Simulation summary

triclinic C₇H₁₄Cl₂N₆OS₂ in P1̄
functional: r²SCAN+rVV10
hole band mass in a direction inclined at 16° to [001]: 0.97 m_0
effective hole mass along a direction 9° from the a axis: 12 m_0
mh* (2° from b*): 43 m_0

triclinic silver lead neptunium chloride Ag₂PbNpCl₈ in P1̄
functional: r²SCAN+rVV10
density of states effective mass for electrons: 14 m_0
NC (300 K): 1.3e+21 per cm³
E(next same-spin CB) − E(lowest CB): 0.07 eV
ΔE from CBM to opposite-spin CBM: 0.53 eV
effective mass of a hole (m*h): 1.5 m_0
density-of-states mass md* for holes: 1.5 m_0